Computed values

zirconium molybdenum telluride ZrMoTe4 (P-6m2), +3% (0001) biaxial strain by LDA -> elastic strain energy 16.34 meV atom⁻¹, mean in-plane stress σ∥ (positive = tensile) 3.341 GPa
TiNbO4 (I-4m2), +1.6% biaxial strain in the (001) plane by PBEsol -> theoretical band gap 0.00 eV
TiNbCu2 (Pmm2) by r2SCAN -> mean density of states in a window of roughly ±0.2 eV centred on EF 0.682 states/eV per atom, average electron speed at the Fermi level 3.943 10⁵ m/s
BaFe2S4 (I4/m), -1.5% uniaxial strain along [001], other dimensions held by LDA -> elastic strain energy 3.036 meV atom⁻¹, σ (uniaxial, tension positive) -3.259 GPa
perovskite lutetium chromite, 3 GPa by PBEsol (remark: not the ground state; without LO-TO splitting) -> maximum zone-center phonon frequency (no LO-TO splitting) 661 cm-1
Pb2MgS3 (P-3m1) by PET-MAD-S 1.6 (machine-learned potential) -> elastic stiffness coefficient c44 44.39 GPa
GaAlNP (P3m1), +2% uniaxial strain along [0001] by LDA -> elastic strain energy 4.190 meV atom⁻¹, σ (uniaxial, tension positive) 4.623 GPa
cadmium manganese oxide CdMnO2 (R-3m) by AM05 -> theoretical band gap 0.00 eV
BiSbSe2Te, ultrathin sheet by PBE+D3 -> theoretical Eg (direct) 1.181 eV
calcium nickel phosphide Ca2Ni6P5 (I4/mmm), -3% strain applied along the [001] axis by PBEsol -> theoretical band gap 0.00 eV
ordered Sc0.75Al0.25N (Pmmm), under biaxial strain of +1.5% in the (100) plane, other dimensions fixed by MACE-MPA-0 (machine-learned potential) (remark: without LO-TO splitting) -> maximum zone-center phonon frequency (no LO-TO splitting) 626 cm-1
Pt5S4 (P21/c) by r2SCAN -> average distance from the S site to its 4 nearest neighbors 2.399 Å